Task: estimate the PBEsol result for Lu2Ba3O7 (I4/mmm) (at p = 3 GPa).
Answer: lowest optical phonon at the zone centre (negative if imaginary) 59.17 cm⁻¹

Task: estimate the HSE06 result for SnCdPb3S5 (R3m) (-0.5% axial strain in the [0001] direction).
Answer: lowest optical phonon at the zone centre (negative if imaginary) 24.31 cm⁻¹

Task: estimate the MACE-MPA-0 (machine-learned potential) result for Y3RhZn2 (P4/mmm).
Answer: lowest optical phonon at the zone centre (negative if imaginary) 59.20 cm⁻¹

Task: estimate the r²SCAN result for Pt3Cd2Si (R-3m).
Answer: lowest optical phonon at the zone centre (negative if imaginary) -53.36 cm⁻¹

Q: What does PBEsol give for Ta3PtN (Pmmm)?
A: The lowest optical phonon at the zone centre (negative if imaginary) is 74.03 cm⁻¹.

Q: What does PET-OMat-S (machine-learned potential) give for Zn5HgS3Se3 (P3m1)?
A: The lowest optical phonon at the zone centre (negative if imaginary) is 26.28 cm⁻¹, the mean lattice thermal conductivity at 300 K is 3.452 W/(m K), the lattice thermal conductivity across the c axis at 300 K is 4.175 W/(m K), the lattice thermal conductivity along the c axis at 300 K is 2.005 W/(m K) and the mean lattice thermal conductivity at 300 K with a single isotope of each element is 3.539 W/(m K).

Q: What does GFN1-xTB (tight binding) give for SnSiGe2 (P3m1)?
A: The lowest optical phonon at the zone centre (negative if imaginary) is 25.47 cm⁻¹.

Q: What does r2SCAN+D3(BJ) give for tetradymite-type Bi2Te2Se (R-3m) (applied [11-20]–[1-100] shear of +3.6%)?
A: The lowest optical phonon at the zone centre (negative if imaginary) is 35.44 cm⁻¹.

Task: estimate the PET-OMat-S (machine-learned potential) result for NbLa2KO6 (C2/m).
Answer: lowest optical phonon at the zone centre (negative if imaginary) 88.96 cm⁻¹

Task: estimate the r²SCAN result for HgNaFrS2 (I-4m2).
Answer: lowest optical phonon at the zone centre (negative if imaginary) 36.07 cm⁻¹

Task: estimate the PET-MAD-S 1.6 (machine-learned potential) result for Al2Ga2AsSb3 (P3m1).
Answer: lowest optical phonon at the zone centre (negative if imaginary) 42.06 cm⁻¹

Q: What does PBEsol give for FeCaF6 (R-3)?
A: The lowest optical phonon at the zone centre (negative if imaginary) is -159.9 cm⁻¹.